First-principles data

## clean (100) surface of silicon with p(2×2) ordering of buckled dimers, surface Si atom (bonded to 3 Si, and to Cl of the adsorbate; 0.3 Å below the adsorbate-free surface's top heavy atom) beside reacted ClF3 (split into Cl (on Si) and 3 × F (on Si)), coverage 0.85 per nm²
r²SCAN+rVV10 results
remark: other products may be lower
length of the shortest silicon–silicon bond: 2.35 Å
largest bond length d(Si–Si): 2.41 Å
length of the Si-Cl bond to the adsorbed species: 2.07 Å